r2SCAN meta-GGA gives O migration by the interstitial mechanism in TaB2 (space group P6/mmm) (at the highest saddle for diffusion within the (001) plane, O next to 2 B) (remark: the real crystal is probably full of vacancies, unlike this ideal one) a ħω of O (softer of two modes perpendicular to the path, fixed host) of 82 meV and a higher vibrational energy ħω of O perpendicular to the migration path (host atoms fixed) of 100 meV. rev-vdW-DF2 gives the band of the O-H stretch of OH bonded to Ge (one mode per cell) at the reacting site after the step Ge-O-H* + HfCl4 → Ge-O-HfCl3* + HCl (earlier: GeCl4 binds at O-H and loses Cl as HCl, then H2O replaces the grafted group's Cl with OH, releasing HCl (three times)) on (101) surface of α-cristobalite SiO2 with 4.9 Q³ silanols/nm² (supercell cross-section 1.6 nm²) (remark: not checked against measurements; the product may have lower forms) an IR intensity per cell with the field normal to the surface of 19 km/mol. harmonic transition-state theory on RPBE//rev-vdW-DF2 gives splitting of Si3H8* into SiH3SiH2* + SiH3* on the mixed silicon/titanium-terminated Ti5Si3(0001) surface (remark: the program warned about an electronic state; it probably has a faster way to split; no saddle, as the path falls straight to the products) a lg(k_fwd/s⁻¹) at 200 °C of 9.6, a lg(k_fwd/s⁻¹) at 300 °C of 9.9, a lg(k_fwd/s⁻¹) at 400 °C of 10.2, a common logarithm of the rate constant of the back reaction in s⁻¹ per site, at 300 °C and unit coverages of -3.6 and a log10 of the reaction probability per incident gas molecule at 300 °C of 0.0. r²SCAN+rVV10 predicts that the band of the Ti-Cl stretch of Cl bonded to Ti (mixed with the symmetric Ru-Ti stretch of Ti bonded to Cl and three Ru; one mode per cell) at the reacting site after the step TiCl2* → TiCl* + Cl* (earlier: TiCl4 dissociates at its bond to Cl, then the fragment gives Cl to the face) on clean Ru(0001) (supercell cross-section 1.0 nm²) (remark: the product may have lower forms) has an average length of the bonds undergoing the stretching vibration of 2.238 Å, a longitudinal Cartesian force constant between the bonded atoms of 12.4 eV/Å² and an assigned motion's contribution to the vibrational band of 78 %. DFT (PBEsol) gives the band of the C-H stretch of CH2 bonded to C and N (the higher in wavenumber of 2 such; 2 modes per cell) at the reacting site after the step Si-H* + Hf(NEtMe)4 → Si-Hf(NEtMe)3* + HNEtMe on H-passivated Si0.5Ge0.5(100)-2×1 surface with one H atom per dimer atom (supercell cross-section 1.2 nm²) (remark: not checked against measurements; one random arrangement of the alloy; the product may have lower forms) an IR intensity per cell with the field normal to the surface of 2.1 km/mol. r2SCAN meta-GGA predicts that Mo(110)/bcc-Ta(110) (coincidence interface, interfacial solute: In) (replacing the most compressed Mo, coverage one solute atom per 0.63 nm², 9:8 matching of surface cells, rotation 19.5°, Ta strain 1.1% and 1.1%) (remark: not checked against measurements; an idealized interface, with no sites tried inside the Ta; an atom of the conductor has entered the other material) has a dopant or impurity segregation energy, bulk Mo substitutional site as zero (negative if trapped) of 0.14 eV. binary-encounter-Bethe (BEB) theory on G0W0 levels//ωB97X-D3(BJ) gives gaseous B2Br4 (name: diboron tetrabromide) (remark: not checked against measurements) a total electron-impact ionization cross section at 100 eV of 18.9 Å², a total electron-impact ionization cross section at 200 eV of 14.1 Å², a total electron-impact ionization cross section at 500 eV of 7.87 Å² and a total electron-impact ionization cross section at 1000 eV of 4.67 Å². r2SCAN meta-GGA predicts that the Mo_Al defect in alpha-Al2O3 (total spin moment of 2 μB in the -1 charge state and 1 μB in the -2 charge state) (remark: this method missed its lab check) has an E(−1/−2) - E_VBM of 7.06 eV and an E_CBM - E(−1/−2) of 0.09 eV.